DFT results

NbVO5 (P42/m) by DFT-r2SCAN -> formation energy from the elements -2.55 eV atom⁻¹